DFT results

compound & system & theory & remark & Zn 2p3/2 binding energy shift relative to the substrate peak [eV] \\
\hline
adsorbate-free wurtzite-type ZnO(10-10) & surface Zn atom (bonded to H and 2 O; 0.3 Å above the adsorbate-free surface's top heavy atom) beside reacted SiH4 (split into SiH3 (on O) and H (on Zn)), coverage 0.75 × 10¹⁴ cm⁻² & PBEsol ΔSCF on r2SCAN+rVV10 geometries & its lab check passed, but had no case like this; other products may be lower & 0.55 \\